First-principles data

Within r2SCAN+U, PtMn₃Ca₄O₁₂ (P2₁/c) is found to have a largest atomic magnetic moment of 2.66 μ_B, a μ0M of 0.16 T, an unsigned degree of spin polarisation at EF of 62 % and a min(E_non-FM) − EFM of -4.6 meV per magnetic atom.

Fe₃Mn₅Hf₄ (Amm2) was studied in r2SCAN meta-GGA (remark: the magnetic order is undecided), where its largest atomic magnetic moment equals 2.91 μ_B, its μ0M equals 0.72 T, its unsigned degree of spin polarisation at EF equals 35 % and its min(E_non-FM) − EFM equals -89 meV per magnetic atom.